First-principles data

When a Ga–vacancy defect pair ($\mathrm{Ga_{Si}}$–$\mathrm{V_{Si}}$) in 4H-carborundum (on the hexagonal site of Si and the quasi-cubic site of Si, net spin 3 μB at charge -2 and 2 μB at charge -3) is calculated with DD-r2SCAN (remark: the spin is unsure; the pair isn't bound at some charges), the mass-weighted displacement ΔQ between the charge states (-2/-3) is 0.72 amu^½ Å and the largest displacement of an atom between the charge states (-2/-3) is 0.06 Å.

When the reaction Al(CH3)3Cl* → Al(CH3)3* + Cl* on Al-terminated NiAl(100) is calculated with rev-vdW-DF2 (remark: this method missed its lab check; a bond is so stretched that an adsorbate may be little more than its pieces), the activation barrier from the adsorbed reactant is 0.00 eV.

When the ligand transfer F* + SiCl2(CH3)2 → Cl* + SiFCl(CH3)2, which hands Cl to the added Zn atom (originally bonded to 5 F) on ZnF$_2$(110) with an extra ZnF$_2$ formula unit (1.65 nm² cell) is calculated with ωB97M-V//r2SCAN+rVV10 (remark: not checked against measurements; the product has a lower form), the reaction energy (from the separated reactants to the separated products) is -0.54 eV and the desorption energy of the gaseous product is 1.26 eV.

When SiGe (F-43m) with Mn on 6.25% of the Si sites (1.5×10²¹ cm⁻³) (ordered alloy, periodic array of neutral dopants, at the undoped r2SCAN lattice, no spin-orbit coupling) is calculated with LAK on r2SCAN geometries (remark: not checked against measurements; its carriers are neither clearly free nor bound), the shift of the conduction band edge on doping (aligned at the host's cores) is 0.093 eV, the spectral weight kept by the conduction band edge is 79 %, the share of the conduction band edge on Mn is 16 % and the spin splitting of the conduction band edge (minority minus majority) is -0.187 eV.

We ran DFT (r2SCAN) on a N–vacancy defect pair ($\mathrm{N_{B}}$–$\mathrm{V_{B}}$) in hexagonal boron nitride (at the measured lattice, charge 0, Cs symmetry) and found that its bond length N-N (the shortest at the defect) is 1.236 Å and its net spin moment is 1 μB.

When a Ga atom (bonded to 4 O; 3.57 Å from the defect) at interstitial H (charge +1; as a hydroxyl; nearest metals Ga at 2.4 Å, Zn at 2.6 Å, In at 3.0 Å, Ga at 3.1 Å and Zn at 3.3 Å) in amorphous In-Ga-Zn oxide (In:Ga:Zn = 1:3:2) is calculated with LAK on r2SCAN geometries (remark: such values missed their lab check; a learned potential made the glass), the quadrupole coupling C_Q of ⁷¹Ga is -20.6 MHz.

We ran r2SCAN+rVV10 on a single nickel atom on the (100) face of iridium (remark: this method missed its lab check on barriers; functionals disagree on its spin) and found that its hopping diffusion barrier in the easiest direction is 0.931 eV and its barrier for exchange with a surface atom is 1.350 eV.

We ran rev-vdW-DF2 on MoF$_6$ adsorbed on the Si-terminated Mo$_3$Si(110) surface pre-covered by 7.4 Cl nm⁻² (1.35 nm² cell) (remark: this method missed its lab check on clean surfaces; the layer rearranges into a higher form than its reference, and a lower one may exist) and found that its adsorption energy (negative if bound) is -0.81 eV and its change in adsorption energy from the clean surface (positive if weaker) is 1.16 eV.

When Ir at the Sn position in rutile stannic oxide (charge +1, spin 1, about D2h symmetry, nucleus: Ir with 6 O at 1.94 to 1.97 Å, part of the defect and with the most spin) is calculated with hybrid DFT (HSE06) (remark: transition-metal guests' couplings missed their lab check; much of the isotropic part may be the PAW potential's error; the PAW potential made test molecules' isotropic parts too large; the orbital term is left out, and may be large; the isotropic part lacks core polarization; in a test radical the isotropic part was over 25% off the all-electron value), the principal ¹⁹³Ir hyperfine value (smallest in size) is -59.4 MHz, the principal ¹⁹³Ir hyperfine value (middle in size) is -91.5 MHz and the principal ¹⁹³Ir hyperfine value (largest in size) is -92.0 MHz.

When the second transition state in the aqueous cleavage of the Si-O bond of SiH(GeH3)2-OH (a cluster model of SiGe) by F⁻ (3 further explicit waters, etchant at 1 mol/L, associative path; at this point: Si-O breaks and 2 H transfers) is calculated with B3LYP-D4/C-PCM, the Si-O distance (bond to the leaving group) is 2.489 Å and the magnitude of the imaginary frequency is 734 cm-1.

When Li on Al's site in Ti2AlC in P63/mmc is calculated with RPBE on r2SCAN geometries (remark: not checked against measurements; a structure wasn't relaxed in its final electronic state), the solution energy (against bulk Li and bulk Al) is 1.68 eV.

We ran PBE0-D3(BJ)/SMD//B3LYP-D4 with no outer waters on the aqueous conversion of [Ce(H2NSO3)(H2O)8]²⁺ (tricapped trigonal prismatic, doublet, ligand bound by 1 sulfuryl O) to [Ce(H2NSO3)(H2O)7]²⁺ (dodecahedral, doublet, ligand bound by 1 sulfuryl O) (balanced by liquid water; ligand, in any protonation state: sulfamate) (remark: not checked against measurements) and found that its standard Gibbs energy change at 25 °C is -3.8 kJ/mol.